{"compound": "Zr2Ta5NbO12", "space_group": "P1", "method": "r2SCAN+D3(BJ)-ATM", "remark": "doubtful", "electron band mass [m_e]": 2.40}
{"compound": "InAl₂P₂As", "space_group": "P3m1", "method": "LDA", "electron band mass [m_e]": 0.34}
{"compound": "Na₂ScInI₆", "space_group": "R3", "method": "r2SCAN+SOC", "electron band mass [m_e]": 1.28}
{"compound": "Ba₂PtSe", "space_group": "P4/mmm", "method": "HSE06", "remark": "doubtful", "electron band mass [m_e]": 0.26}
{"compound": "CaAg₂GeS₄", "space_group": "I222", "method": "r²SCAN", "electron band mass [m_e]": 0.27}
{"compound": "Ba₂SrB₂O₆", "space_group": "R-3m", "method": "r²SCAN", "electron band mass [m_e]": 0.56}
{"compound": "Li₂Ga₂S₃Se", "space_group": "C2", "method": "r²SCAN", "electron band mass [m_e]": 0.35}
{"compound": "ThTeF₂", "space_group": "Pmmn", "method": "LDA", "remark": "doubtful", "electron band mass [m_e]": 1.83}
{"compound": "Zn4Se2STe", "space_group": "Pm", "method": "rVV10", "electron band mass [m_e]": 0.30}
{"compound": "Ba₂AlNbO₆", "space_group": "P4/mmm", "method": "r²SCAN", "remark": "doubtful", "electron band mass [m_e]": 0.45}
{"compound": "Mg₂Cd₃SSe₄", "space_group": "Imm2", "method": "WC", "electron band mass [m_e]": 0.12}
{"compound": "Y2SH4", "space_group": "R-3m", "method": "r²SCAN", "electron band mass [m_e]": 0.52}
{"compound": "Mg₂Zn₂SnGeO₈", "space_group": "C2/m", "method": "PBEsol", "electron band mass [m_e]": 0.25}
{"compound": "LaAlSeS", "space_group": "Pm", "method": "r²SCAN", "electron band mass [m_e]": 0.44}
{"compound": "BaCa2SrNb2O9", "space_group": "P-3m1", "method": "AM05", "electron band mass [m_e]": 0.91}
{"compound": "Rb2GeF6", "space_group": "Fm-3m", "system": "on the lattice of Cs2GeF6", "method": "PBEsol", "electron band mass [m_e]": 0.65}
{"compound": "CaZnBr₂", "space_group": "R-3m", "method": "LDA", "electron band mass [m_e]": 0.34}
{"compound": "Cs₂SrOsO₆", "space_group": "Fm-3m", "method": "MN15-L", "electron band mass [m_e]": 0.81}
{"compound": "GaAlS₃", "space_group": "Cc", "method": "LDA+SOC", "electron band mass [m_e]": 0.30}
{"compound": "Au2GeSiS4", "space_group": "Fmm2", "method": "SOGGA", "electron band mass [m_e]": 0.52}
{"compound": "MgHg2ZnTeS3", "space_group": "Cm", "method": "r²SCAN", "electron band mass [m_e]": 0.12}
{"compound": "KGaO₂", "space_group": "Pna2₁", "method": "r²SCAN", "electron band mass [m_e]": 0.39}
{"compound": "BeZn5S6", "space_group": "P3m1", "method": "PBEsol", "electron band mass [m_e]": 0.20}
{"compound": "KBaAs", "space_group": "F-43m", "method": "WC", "electron band mass [m_e]": 0.22}
{"compound": "InGa₃Al₂Sb₆", "space_group": "Pmm2", "method": "TASK", "remark": "doubtful", "electron band mass [m_e]": 0.14}
{"compound": "RbKSe", "space_group": "Pnma", "method": "PBEsol", "electron band mass [m_e]": 0.26}
{"compound": "Mg₄SnSiO₈", "space_group": "I-4", "method": "r²SCAN", "electron band mass [m_e]": 0.40}
{"compound": "Na₂YInO₄", "space_group": "P2/m", "method": "vdW-DF2", "electron band mass [m_e]": 0.31}
{"compound": "SrCuAgGeS₃Se", "space_group": "P1", "method": "MS0", "electron band mass [m_e]": 0.86}
{"compound": "RbCrTeS", "space_group": "Cm", "method": "r²SCAN", "remark": "doubtful", "electron band mass [m_e]": 0.46}
{"compound": "MgLa₂ZrO₆", "space_group": "R3", "method": "HSE06", "electron band mass [m_e]": 1.75}
{"compound": "CdGe₂Br₆", "space_group": "C2/m", "method": "LDA", "electron band mass [m_e]": 0.44}